Computed values

Q: What does TPSS give for an aluminum atom occupying a zinc lattice site (4-fold site) in Sr₃Cu₃Zn₈ in Immm (with 12.5% aluminum)?
A: The density of states within about 0.4 eV of the Fermi level is 0.428 states/eV per atom.